Task: estimate the HSE06 on r2SCAN geometries result for an In atom (bonded to 5 O; 2.63 Å from the defect) at interstitial H (charge -1; as a hydroxyl; nearest metals In at 2.6 Å, In at 2.6 Å, In at 2.8 Å, In at 2.9 Å and In at 3.3 Å) in amorphous In-Ga-O with In:Ga = 2:1 (remark: such values missed their lab check, which had only other elements; a learned potential made the glass; metals trap two of the electrons, and in HSE06 such forms are almost never as stable as charge +1).
Answer: nuclear quadrupole interaction constant C_Q(¹¹⁵In) 352 MHz

Task: estimate the LAK on r2SCAN geometries result for an In atom (neighbours O at 2.00, 2.13 and 2.15 Å; H at 1.73 Å; nearest metal Zn at 3.29 Å; 1.73 Å from the defect) at an O vacancy with one H 3.5 Å away (charge -1; as H on metal; the missing O was bonded to 3 In and 1 Zn; the metals nearest to the vacant site are Zn at 1.5 Å, Zn at 1.7 Å, Zn at 1.8 Å, Zn at 2.4 Å and Zn at 3.2 Å) in amorphous InGaZnO4 (remark: such values missed their lab check, which had only other elements; a learned potential made the glass; metals trap two of the electrons, and in HSE06 such forms are almost never as stable as charge +1; includes a lasting rearrangement of the glass).
Answer: nuclear quadrupole interaction constant C_Q(¹¹⁵In) -410 MHz and quadrupole asymmetry parameter η 0.25

Task: estimate the LAK on r2SCAN geometries result for an In atom (bonded to 5 O; 3.19 Å from the defect) at an O vacancy holding one H (charge +1; as H on metal; the missing O was bonded to 2 In and 1 Ga; nearest metals In at 1.8 Å, In at 2.2 Å, Ga at 2.8 Å, In at 3.2 Å and In at 3.6 Å) in amorphous mixed oxide of indium, gallium and zinc in the atomic proportions 10:1:1 (remark: such values missed their lab check, which had only other elements; a learned potential made the glass).
Answer: nuclear quadrupole interaction constant C_Q(¹¹⁵In) -290 MHz

Q: What does DFT-r2SCAN give for an In atom (with a share of the trapped electrons; neighbours O at 2.12, 2.42 and 2.55 Å; H at 1.90 Å; nearest metal Ga at 2.74 Å; 1.69 Å from the defect) at an O vacancy with one H 2.4 Å away (charge -1; as H on metal; the missing O was bonded to 2 In, 1 Ga and 1 Zn; the metals nearest to the vacant site are In at 1.7 Å, Ga at 1.9 Å, Zn at 2.3 Å, In at 2.6 Å and Zn at 3.4 Å) in amorphous mixed oxide of indium, gallium and zinc in the atomic proportions 1:3:6 (remark: such values missed their lab check, which had only other elements; a learned potential made the glass; it may ionize in a larger cell; metals trap two of the electrons, and in HSE06 such forms are almost never as stable as charge +1; the sign means little, as η is near 1)?
A: The nuclear quadrupole interaction constant C_Q(¹¹⁵In) is -329 MHz and the quadrupole asymmetry parameter η is 0.94.